Computed values

At the PW91 level, a two-dimensional (2D) nanosheet of PdS5SeTa2 (uniaxial strain εxx = +3%, x ∥ shortest lattice vector) shows a DOS within ~0.2 eV of EF of 0.147 states/eV per atom.
At the PET-MAD-S 1.6+D3(BJ) (machine-learned potential) level, Ga3InSe4 (P3m1) (remark: without LO-TO splitting) shows a highest phonon wavenumber at q = 0 (without LO–TO splitting) of 298 cm-1.
According to r2SCAN meta-GGA, Co3Fe4Pd (Cmmm) has a magnetic moment per atom of 2.27 μ_B/atom.
According to GFN1-xTB (tight binding), C2N3Ti5 (R-3m) ((0001)-plane biaxial strain: -2%) has an energy relative to the unstrained structure of 10.21 meV/atom and a mean in-plane stress (negative in compression) of -9.411 GPa.
According to HSE06@PBE, KSbSe2 (P2/c) ((100)-plane biaxial strain: -4.5%) has a calculated E_gap of 1.59 eV.
According to GGA-PBEsol, NiCu2Al (F-43m) (at 3 GPa) has a length of lattice vector a of 5.672 Å, a mass density of 7.744 g/cc, an average nearest-neighbour interatomic distance of 2.456 Å, a shortest Al–X distance (X in the first shell) of 2.456 Å, a largest Al–ligand distance in the first coordination shell of 2.456 Å and a change in cell volume of -1.710 %.
At the GLLB-SC level, rhombohedral BaO3Ti (-0.8% [0001] uniaxial strain) (remark: doubtful) shows a hole effective mass (harmonic mean over directions) of 1.580 mₑ.
According to DFT-LDA, Al2B4N5P (P3m1) has a hole effective mass (harmonic mean over directions) of 0.203 mₑ.
At the PET-OMat-S (machine-learned potential) level, Ag3Bi2Ca3P (P-6) shows an E_f of -0.60 eV/atom.
At the GGA-PBE level, Br2MoN2Te (P-6m2) shows a mass density of 6.072 g/cc, an average nearest-neighbour interatomic distance of 2.369 Å, a length of lattice vector a of 3.438 Å, a lattice parameter c of 10.99 Å and an average of the 6 shortest interatomic distances from the Te site of 3.078 Å.
According to WC, NbSi (Cmmm) has a DOS within ~0.2 eV of EF of 0.519 states/eV per atom and a mean Fermi velocity ⟨vF⟩ of 7.294 10⁵ m/s.
At the MACE-MPA-0 (machine-learned potential) level, AlCCrTi (P-3m1) (P3m1-ordered, unlike-pair fraction 17%) shows a bulk modulus of 152 GPa.
According to revPBE, Hf3ZrO8 (Pmm2) (remark: doubtful) has a hole effective mass (harmonic mean over directions) of 1.193 mₑ.
At the GGA-PBEsol level, AlAu3LaSi (P2/m) (fixed LaAu3GaAl cell) shows a DOS within ~0.2 eV of EF of 0.380 states/eV per atom.
According to GGA-PBE, TaVCN (P3m1) (+4.5% biaxial strain in the (10-10) plane) has an atomic volume of 10.9 Å³/atom.
According to MACE-MPA-0 (machine-learned potential), C3TaVW (Imm2) has a shear modulus (VRH average) of 156.9 GPa, an E_Hill of 406.9 GPa, a ν_VRH of 0.297, a polycrystalline P-wave velocity of 6.679 km s⁻¹, a transverse elastic wave velocity in the polycrystal of 3.591 km s⁻¹ and a Debye temperature ΘD from the average sound velocity of 549.1 K.